First-principles data

Formula & Space group & Functional & Mean atomic volume [Å^3/atom] \\
\hline
SiGe & #12 & r²SCAN & 21.3 \\